r²SCAN+rVV10 run on rhombohedral CrCl3, chromium-site platinum (PtCr), 1 in every 8 substituted finished: net spin magnetisation per cell = 22 μ_B, maximum local spin moment = 2.961 μ_B